reaction Al(acac)(CH3)* → Al(acac)* + CH3* on Al-terminated RuAl(100), acac: acetylacetonate by r2SCAN+rVV10//rev-vdW-DF2 (remark: this method puts whole depositions too far uphill) -> ΔE_rxn (species adsorbed separately) 1.22 eV
amorphous InGaZnO4 (a-InGaZnO4), O atom (neighbours Ga at 1.81 Å (which has 4 O), Zn at 1.96 Å (4 O), Zn at 1.96 Å (4 O); 2.81 Å from the defect) at an O vacancy (charge 0; the missing O was bonded to 1 In, 1 Ga and 2 Zn; nearest metals In at 1.7 Å, Ga at 1.7 Å, Zn at 2.4 Å, Zn at 2.8 Å and In at 3.6 Å) by r2SCAN with half a core hole (remark: such values missed their lab check; a learned potential made the glass) -> O K-edge onset energy relative to that of the same atom in the defect-free cell -0.48 eV, O K-edge XANES centroid shift (same atom, with defect minus without) 0.42 eV
hydrolysis of the Ge–N bond by liquid water in the Ge(OH)3-NHGe(OH)3 cluster model of an oxidized germanium nitride surface, 3 additional explicit water molecules, pure water, associative mechanism by PBE0-D3(BJ)/SMD//B3LYP-D4 (remark: this method missed its lab check) -> Gibbs energy change ΔG for forming the prereaction complex from the separated reactants at 25 °C 0.5 kJ mol⁻¹, Gibbs free energy of the first transition state (Ge-O bond formation) relative to the separated reactants at 25 °C 55.7 kJ mol⁻¹, ΔG of the first intermediate (adduct) vs. separated reactants at 25 °C 45.7 kJ mol⁻¹, free energy of the second transition state (2 hydrogen transfers) with respect to the isolated reactants at 25 °C 45.5 kJ mol⁻¹, ΔG(IM2) relative to isolated reactants (adduct, T = 25 °C) 2.4 kJ mol⁻¹, Gibbs free energy of TS3 (Ge-N bond cleavage) relative to the separated reactants at 25 °C 15.1 kJ mol⁻¹
second intermediate in the aqueous cleavage of the Si-Si bond of SiH3-SiH3 (a cluster model of silicon) by OH⁻ with N(CH3)4⁺, 3 further explicit waters, etchant at 1 mol/L, its parts already together, associative path; at this point: with the bond broken and a new group on the center by ωB97M-V/SMD//B3LYP-D4 -> Wiberg bond index (WBI) for the Si-Si bond to the departing group 0.03, intrinsic atomic orbital (IAO) charge on the Si center 1.00 e, intrinsic atomic orbital (IAO) charge of the departing silicon -0.25 e, Wiberg bond index (WBI) for the new Si-O bond 0.74